First-principles data

r²SCAN gives Na$_{2}$PtH$_{6}$ (space group Fm-3m) a ρ$_{calc}$ of 4.28 g/cc, a ΔE vs. competing phases of -87 meV/atom and an atomization energy per atom of 2.86 eV per atom.

r²SCAN predicts that Sr$_{3}$Hg$_{2}$Te$_{2}$ (space group R-3m) has a ρ$_{calc}$ of 6.28 g/cc, an atomization energy per atom of 2.88 eV per atom and a D(E$_{F}$) of 0.382 per eV per atom.

r²SCAN predicts that Li3PdSi (space group R3m) has a ρ$_{calc}$ of 3.70 g/cc, a ΔE vs. competing phases of -37 meV/atom and a D(E$_{F}$) of 0.16 per eV per atom.

r2SCAN+rVV10 gives UO$_{2}$(SO$_{3}$) (space group P2$_{1}$/m) a ρ$_{calc}$ of 5.64 g/cc, a ΔE vs. competing phases of 83 meV/atom and an atomization energy per atom of 5.70 eV per atom.

r²SCAN gives RbLiCoH5 (space group Pmmm) a ρ$_{calc}$ of 2.85 g/cc, a ΔE vs. competing phases of 103 meV/atom and an atomization energy per atom of 2.55 eV per atom.

r2SCAN+rVV10 predicts that Zn2GaAsTe2 (space group Imm2) has a ρ$_{calc}$ of 5.60 g/cc, a ΔE vs. competing phases of 61 meV/atom and an atomization energy per atom of 2.85 eV per atom.

r²SCAN predicts that Na$_{3}$Li$_{2}$Ca$_{3}$N$_{2}$ (space group P-4m2) has a ρ$_{calc}$ of 1.52 g/cc, a ΔE vs. competing phases of 75 meV/atom and an atomization energy per atom of 2.65 eV per atom.

r²SCAN predicts that LiPd2Sb (space group Fm-3m) has a ρ$_{calc}$ of 8.97 g/cc, an atomization energy per atom of 3.69 eV per atom and a D(E$_{F}$) of 0.38 per eV per atom.